Calculated properties

formula, case, theory, remark, result
β-Si3N4(0001) surface with 6.0 NH2/nm² and 6.0 NH/nm², "reaction N-Ti(NMe2)3* + N2H4 → N-Ti(NMe2)2(NHNH2)* + HNMe2 (co-reactant's ligand exchange; following N-H* + Ti(NMe2)4 → N-Ti(NMe2)3* + HNMe2; the grafted Ti is bonded to one NH of the surface), periodic cell with a 1.50 nm² cross section", transition-state theory on HSE06-D3(BJ)//r2SCAN+rVV10, r2SCAN+rVV10 missed its lab check on barriers, lg(k/s⁻¹) for passage over the barrier from the adsorbed state at 300 °C 5.8; lg(k/s⁻¹) for passage over the barrier from the adsorbed state at 400 °C 6.9
α-cristobalite SiO2(101) with 4.9 single silanols per nm², "reaction O-Mo(NtBu)2(NMe2)* + H2O → O-Mo(NtBu)(NHtBu)(NMe2)(OH)* (addition across a double bond; following O-H* + Mo(NtBu)2(NMe2)2 → O-Mo(NtBu)2(NMe2)* + HNMe2; the grafted Mo is bonded to one O of the surface), 1.63 nm² cell", transition-state theory on ωB97M-V//r2SCAN+rVV10, not checked against measurements, common logarithm of the rate constant in s⁻¹ for the adsorbed reactant to cross the barrier at 300 °C 7.5; common logarithm of the rate constant in s⁻¹ for the adsorbed reactant to cross the barrier at 400 °C 8.3
clean Ge(001)-(2×1) apart from the reaction site, "reaction SbH* → Sb* + H* (decomposition of an adsorbed fragment; the group's H moves to a surface Ge atom that is three or more bonds from its site) bridging neighbouring atoms of two dimers in one row (Ge and Ge), 2.56 nm² slab cell", transition-state theory on RPBE//r2SCAN+rVV10, r2SCAN+rVV10 missed its lab check on barriers, log10 k (k in s⁻¹) at 300 °C 4.0; log10 k (k in s⁻¹) at 400 °C 5.5; log10 k (k in s⁻¹) at 500 °C 6.5